Calculated properties

We ran SevenNet-0+D3(BJ) (machine-learned potential) on W2SSeTe2 [P3m1] (-1.5% biaxial strain in the (0001) plane) and found that its E_strain is 4.655 meV/atom and its ⟨σ_∥⟩ (tension positive) is -2.323 GPa.